Computed values

* SrZn₄ (space group Cmcm): r²SCAN interband part of Im ε(ω) at a photon energy of 0.5 eV 73, interband part of Im ε(ω) at a photon energy of 0.75 eV 43, interband part of Im ε(ω) at a photon energy of 1 eV 34, interband part of Im ε(ω) at a photon energy of 1.25 eV 31, interband part of Im ε(ω) at a photon energy of 1.5 eV 26, interband part of Im ε(ω) at a photon energy of 2 eV 15
* Rh₂IrO₆ (space group Pnnm): r²SCAN interband part of Im ε(ω) at a photon energy of 0.5 eV 20, interband part of Im ε(ω) at a photon energy of 0.75 eV 19, interband part of Im ε(ω) at a photon energy of 1 eV 16, interband part of Im ε(ω) at a photon energy of 1.25 eV 11, interband part of Im ε(ω) at a photon energy of 1.5 eV 9.4, interband part of Im ε(ω) at a photon energy of 2 eV 5.7
* La3Ni3Cu (space group Cmcm): r²SCAN interband part of Im ε(ω) at a photon energy of 3 eV 14, interband part of Im ε(ω) at a photon energy of 5 eV 5.9
* LaPtCuIn₂ (space group P4/nmm): r²SCAN interband part of Im ε(ω) at a photon energy of 0.5 eV 74, interband part of Im ε(ω) at a photon energy of 0.75 eV 41, interband part of Im ε(ω) at a photon energy of 1 eV 28, interband part of Im ε(ω) at a photon energy of 1.25 eV 22, interband part of Im ε(ω) at a photon energy of 1.5 eV 18, interband part of Im ε(ω) at a photon energy of 2 eV 13
* SrAu4Te (space group F-43m): r²SCAN interband part of Im ε(ω) at a photon energy of 0.5 eV 11, interband part of Im ε(ω) at a photon energy of 0.75 eV 13, interband part of Im ε(ω) at a photon energy of 1 eV 18, interband part of Im ε(ω) at a photon energy of 1.25 eV 18, interband part of Im ε(ω) at a photon energy of 1.5 eV 17, interband part of Im ε(ω) at a photon energy of 2 eV 30
* Sc₃PtCu₂ (space group P3̄m1): r²SCAN interband part of Im ε(ω) at a photon energy of 0.5 eV 101, interband part of Im ε(ω) at a photon energy of 0.75 eV 39, interband part of Im ε(ω) at a photon energy of 1 eV 18, interband part of Im ε(ω) at a photon energy of 1.25 eV 11, interband part of Im ε(ω) at a photon energy of 1.5 eV 8.4, interband part of Im ε(ω) at a photon energy of 2 eV 6.0
* NbGaAl (space group Cmcm): r²SCAN interband part of Im ε(ω) at a photon energy of 3 eV 17, interband part of Im ε(ω) at a photon energy of 5 eV 17
* Sr2CaPt2 (space group Immm): r²SCAN interband part of Im ε(ω) at a photon energy of 3 eV 6.9, interband part of Im ε(ω) at a photon energy of 5 eV 4.5
* Au2F (space group C2): r²SCAN interband part of Im ε(ω) at a photon energy of 3 eV 9.6, interband part of Im ε(ω) at a photon energy of 5 eV 7.4
* CuAg₈ (space group P3̄1m): r²SCAN interband part of Im ε(ω) at a photon energy of 3 eV 1.5, interband part of Im ε(ω) at a photon energy of 5 eV 4.0
* La₃YAl₂ (space group Pmc2₁): r²SCAN interband part of Im ε(ω) at a photon energy of 0.5 eV 50, interband part of Im ε(ω) at a photon energy of 0.75 eV 48, interband part of Im ε(ω) at a photon energy of 1 eV 45, interband part of Im ε(ω) at a photon energy of 1.25 eV 34, interband part of Im ε(ω) at a photon energy of 1.5 eV 31, interband part of Im ε(ω) at a photon energy of 2 eV 23
* V₂NiB₂ (space group P4/mbm): r²SCAN interband part of Im ε(ω) at a photon energy of 3 eV 20, interband part of Im ε(ω) at a photon energy of 5 eV 7.9